Simulation summary

With r2SCAN+D4, we obtain for LiB20N20 (P-1) (remark: the magnetic order is undecided) a maximum atomic magnetic moment μ$_{max}$ of 0.04 μB, a net magnetization of 0.03 T and a spin polarization ratio at the Fermi energy (absolute value) of 87 %.

With r2SCAN meta-GGA, we obtain for MoLuO$_3$ (Pnma) a maximum atomic magnetic moment μ$_{max}$ of 1.50 μB, a net magnetization of 0.00 T and an energy advantage of parallel spin alignment over the best alternative arrangement of -145 meV per magnetic atom.